## YPtAg2 (space group I4/mmm, no. 139)
r2SCAN meta-GGA results
density of states within about 0.4 eV of the Fermi level: 0.293 states/eV per atom

## LiSnBr3 (space group R3c, no. 161), Ge atom occupying a Sn lattice site, 1 in 8
optB86b-vdW results
calculated widest gap near the Fermi level: 2.997 eV
calculated gap between filled and empty levels: 2.997 eV

## aluminum(10-11) surface (space group R-3m, no. 166), 12.2 Å film
HISS results
remark: doubtful: it includes the strain energy of another functional's geometry
surface energy: 0.90 J/m²
measured: Al (Fm-3m): mean surface energy = 1.14 J/m² (at 23-32% of melting temperature, possibly oxidized surface, void annealing)

## ordered CsI1.5Br0.5 (space group Cm, no. 8)
HSE06 hybrid DFT results
volume: 56.7 Å³ per atom

## C15 TaCr2, Re atom occupying a Ta lattice site, 1 in 8
TM results
density of states within about 0.4 eV of the Fermi level: 1.101 states/eV per atom

## AgCuF6 (space group R-3), (11-20) surface, 5.2 Å film
HSE06 hybrid DFT results
magnetic moment: 0.00 μB per atom

## Au3Cu13 (space group Amm2, no. 38), Pt atom occupying an Au lattice site (next to 2 Au and 10 Cu), 1 in 6
DFT (PBEsol) results
density of states within about 0.4 eV of the Fermi level: 0.300 states/eV per atom

## Na2CdSiSe2S2 (space group C2, no. 5)
HSE06 hybrid DFT results
density: 3.691 g/cm³
mean distance to the nearest neighbour: 2.425 Å
lattice constant a: 9.351 Å
lattice constant b: 7.807 Å
lattice constant c: 6.575 Å
β of the conventional cell: 130.0 °

## ScPt2In(110) surface (space group P4/mmm, no. 123), 21.9 Å film
PET-MAD-S 1.6 (machine-learned potential) results
surface energy: 1.01 J/m²

## Cs2As3 (space group Fmmm, no. 69), Si atom occupying an As lattice site (site 2 of 2), 1 in 18
DFT-LDA results
remark: doubtful: the moment doesn't fit the electron count, so bands are partly filled on this k-mesh
calculated widest gap near the Fermi level: 0.205 eV
calculated gap between filled and empty levels: 0.000 eV

## SrPd2In (space group R-3m)
HSE06 hybrid DFT results
calculated band gap: 0.00 eV

## Cs4CuAgNb2S8 (space group F222, no. 22)
PET-OMat-S (machine-learned potential) results
shear modulus (Hill average): 7.33 GPa
Young's modulus (Hill average): 18.95 GPa
highest zone-centre vibration of the computed cell: 426.0 cm⁻¹
energy of mixing from Cs2AgNbS4 and Cs2CuNbS4 in the Fddd structure: 5.784 meV/atom
Poisson's ratio (Hill average): 0.293
longitudinal speed of sound in a polycrystal: 2.649 km/s

## CoCuIn2 (space group P4/mmm), neutral In-on-Co antisite, 32-atom cell, from the pure elements
DFT (PBEsol) results
formation energy: 1.70 eV

## Pt2Ge (space group P31m, no. 157), Bi atom occupying a Ge lattice site (site 1 of 2), 1 in 18
AM05 results
density of states within about 0.4 eV of the Fermi level: 0.205 states/eV per atom

## Sn2GeSi (space group P21/m), (010) surface, 8.6 Å film, hydrogen-capped
vdW-DF2 results
remark: doubtful: it includes the strain energy of another functional's geometry
surface energy relative to the bulk and H2 molecules: 0.425 J/m²

## Ta3GaC (space group Cmcm, no. 63), Hf atom occupying a Ta lattice site (15-fold site), 1 in 18
HISS results
density of states within about 0.4 eV of the Fermi level: 0.284 states/eV per atom

## ordered Ge0.6875Si0.3125 (space group P1, no. 1), C atom occupying a Ge lattice site (site 1 of 11), 1 in 44
DFT-LDA results
remark: doubtful: it includes the strain energy of another functional's geometry
substitution energy: 2.04 eV

## Au2Al(110) surface (space group Fm-3m, no. 225), 17.0 Å film
r2SCAN meta-GGA results
mean distance to the nearest neighbour: 2.593 Å
distance between the film's outermost nuclei: 14.87 Å
shortest distance between two atoms: 2.561 Å

## MgPdGa(010) surface (space group Pnma, no. 62), 6.3 Å film
r2SCAN+SOC results
work function: 4.09 eV

## SrAgCrTe3(010) surface (space group P21/m, no. 11), 8.4 Å film
optB88-vdW results
work function: 4.39 eV

## ZrTi4NbN6 (space group P3m1, no. 156), neutral O interstitial, 48-atom cell
DFT (PBEsol) results
density of states within about 0.4 eV of the Fermi level: 0.372 states/eV per atom

## Y3Ir2NiAl3 (space group P31m, no. 157), neutral vacant Y site, 27-atom cell
HISS results
density of states within about 0.4 eV of the Fermi level: 0.454 states/eV per atom

## La4Te7 (space group Cmm2, no. 35), neutral vacant Te site (6-fold site), 33-atom cell
HSE06 hybrid DFT results
density of states within about 0.4 eV of the Fermi level: 0.149 states/eV per atom

## NbSnSe4 (space group C2/m, no. 12), ultrathin sheet, 2 layers
rev-vdW-DF2 results
remark: doubtful
work function: 5.63 eV

## ordered ZnS0.125Se0.875 (space group Cm, no. 8), neutral vacant Se site (site 5 of 5), 32-atom cell
HSE06 hybrid DFT results
remark: doubtful: the k-points may have missed a band edge, or a crossing of bands
calculated widest gap near the Fermi level: 2.130 eV
calculated gap between filled and empty levels: 2.130 eV

## MgBiS2Br(100) surface (space group C2/m, no. 12), 12.6 Å film
HSE06 hybrid DFT results
mean distance to the nearest neighbour: 2.549 Å
distance between the film's outermost nuclei: 11.09 Å
shortest distance between two atoms: 2.463 Å

## TiIrZn2 (space group F-43m), (110) surface, 12.9 Å film
HISS+SOC results
remark: doubtful: the cells may differ in a second way, such as a distortion that only some of them made, so their differences needn't come from the stated change
work function: 4.48 eV

## Nb5Te4 (space group I4/m, no. 87), Zn atom occupying a Nb lattice site (12-fold site), 1 in 25
r2SCAN+D3(BJ)-ATM results
density of states within about 0.4 eV of the Fermi level: 0.459 states/eV per atom

## Ti4VGa5 (space group P4/mmm), (110) surface, 3.9 Å film
DFT (PBEsol) results
work function: 4.01 eV

## ordered PtSe0.25S1.75 (space group Pm, no. 6)
r2SCAN+D3(BJ) results
energy of mixing from PtS2 and PtSe2 in the R-3m structure: 3.066 meV/atom

## Al3N2P (space group Cmc21)
MACE-MPA-0 (machine-learned potential) results
formation energy: -1.06 eV per atom

## YIr2GaSi (space group P4/nmm, no. 129), Sc atom occupying an Y lattice site, 1 in 8
DFT (PBEsol) results
substitution energy: 0.35 eV